An antimony vacancy in tetragonal gallium aluminum antimonide GaAlSb2 (space group I-42d, no. 122) (in the growth that favours it most) was studied in r2SCAN+rVV10 with HSE06 band edges, where its formation energy with Fermi level at valence band top (charge +2) equals 3.16 eV, its formation energy with Fermi level at valence band top (charge +1) equals 2.54 eV, its formation energy with Fermi level at valence band top (charge 0) equals 3.16 eV, its formation energy with Fermi level at valence band top (charge -1) equals 3.57 eV, its formation energy with Fermi level at valence band top (charge -2) equals 4.43 eV and its formation energy with Fermi level at valence band top (charge -3) equals 4.95 eV.